Calculated properties

PET-OMat-S+D3(BJ) (machine-learned potential) gives α-LiAlO$_{2}$ (uniaxial strain ∥ [0001]: -1.5%) an energy relative to the unstrained cell of 1.607 meV/atom and a uniaxial stress, positive in tension of -4.346 GPa.
PET-OMat-S (machine-learned potential) gives ordered Ge$_{0.25}$Si$_{0.75}$C (P3m1, no. 156) (-0.5% (0001) biaxial strain) an energy relative to the unstrained cell of 0.918 meV/atom and a mean in-plane stress, positive in tension of -2.731 GPa.
rigid-ion Morse (force field) predicts that CaFe$_{2}$O$_{4}$ (Cmcm, no. 63) (uniaxial strain ∥ [001]: +1%) has an energy relative to the unstrained cell of 0.748 meV/atom and a uniaxial stress, positive in tension of 2.301 GPa.
PET-OMAD-S (machine-learned potential) gives ZrTi5N6 (C2/m) (+1.5% uniaxial strain along [100], other dimensions held) an energy relative to the unstrained cell of 2.845 meV/atom and a uniaxial stress, positive in tension of 6.212 GPa.
SevenNet-0 (machine-learned potential) predicts that ordered W$_{0.5}$Mo$_{0.5}$N (Pmm2, no. 25) (-2% (010) biaxial strain) has an energy relative to the unstrained cell of 16.24 meV/atom and a mean in-plane stress, positive in tension of -13.29 GPa.
PET-OMat-S (machine-learned potential) gives α-NaAlO$_{2}$ (R-3m, no. 166) (uniaxial strain ∥ [1-100]: -0.5%) an energy relative to the unstrained cell of 0.236 meV/atom and a uniaxial stress, positive in tension of -1.493 GPa.
PET-MAD-S 1.6 (machine-learned potential) predicts that Mg2Zn2SeTe3 (Pmm2) (+1.8% shear strain between [001] and [010]) has an energy relative to the unstrained cell of 0.795 meV/atom and a shear stress of 0.464 GPa.
MACE-MPA-0 (machine-learned potential) gives NaSc2AuO4 (C2/m) (-2.4% uniaxial strain along [100], other dimensions held) an energy relative to the unstrained cell of 7.036 meV/atom and a uniaxial stress, positive in tension of -6.692 GPa.
MACE-MPA-0 (machine-learned potential) gives BaCaTi2O6 (P4mm) (+2% uniaxial strain along [110], other dimensions held) an energy relative to the unstrained cell of 4.630 meV/atom and a uniaxial stress, positive in tension of 5.671 GPa.
EAM (force field) gives Ni$_{2}$Cu$_{3}$ (C2/m, no. 12) (-3% [100] uniaxial strain, lateral dimensions fixed) an energy relative to the unstrained cell of 10.22 meV/atom and a uniaxial stress, positive in tension of -9.867 GPa.
PET-OMAD-S+D3(BJ) (machine-learned potential) predicts that Li$_{8}$HfO$_{6}$ (R-3, no. 148) (-1.2% (11-20) biaxial strain) has an energy relative to the unstrained cell of 1.641 meV/atom and a mean in-plane stress, positive in tension of -2.645 GPa.
PBEsol predicts that YInSc$_{5}$N$_{7}$ (Cm, no. 8) (+2% (001) biaxial strain) has an energy relative to the unstrained cell of 11.44 meV/atom and a mean in-plane stress, positive in tension of 7.600 GPa.
MACE-MPA-0 (machine-learned potential) gives PrMnCo (Ima2, no. 46) (-2.4% (001) biaxial strain) (remark: doubtful: it relaxed to a cell whose proportions differ from the given one's by over 8%) an energy relative to the unstrained cell of 6.059 meV/atom and a mean in-plane stress, positive in tension of -2.310 GPa.
PBE gives ScTlSe$_{2}$ (R-3m, no. 166) (uniaxial strain ∥ [0001]: -3.6%) an energy relative to the unstrained cell of 7.259 meV/atom and a uniaxial stress, positive in tension of -2.377 GPa.
PBEsol predicts that cubic K$_{3}$Bi (Fm-3m, no. 225) (uniaxial strain ∥ [110]: -1%) has an energy relative to the unstrained cell of 0.205 meV/atom and a uniaxial stress, positive in tension of -0.158 GPa.
r2SCAN predicts that RuWO5 (Amm2) (+2.25% biaxial strain in the (010) plane) (remark: doubtful) has an energy relative to the unstrained cell of 20.40 meV/atom.